{"compound": "tetragonal GdFe5Si3 (gadolinium iron silicide)", "space_group": "P4/mmm, tetragonal", "method": "r2SCAN+rVV10", "net magnetic moment μ [μB/atom]": 0.48}
{"compound": "tetragonal ZnGaAlO4 (zinc gallium aluminum oxide)", "space_group": "P4122, tetragonal", "method": "DFT-r2SCAN", "net magnetic moment μ [μB/atom]": 0.00}
{"compound": "Pd7Se4", "space_group": "P21212", "method": "r2SCAN+rVV10", "net magnetic moment μ [μB/atom]": 0.00}
{"compound": "monoclinic Tl3Cu3Ta2S8 (thallium copper tantalum sulfide)", "space_group": "C2, monoclinic", "method": "DFT-r2SCAN", "net magnetic moment μ [μB/atom]": 0.00}